HSE06 gives the point defect In_Sn (next to 4 Au and 2 Sb) in AuSn3Sb2 (I4/mmm) (1 out of 15) a density of states within about 0.4 eV of the Fermi energy of 0.403 states/eV per atom.
HSE06 gives TaMo2C2 (C2/m) a density of states within about 0.4 eV of the Fermi energy of 0.387 states/eV per atom.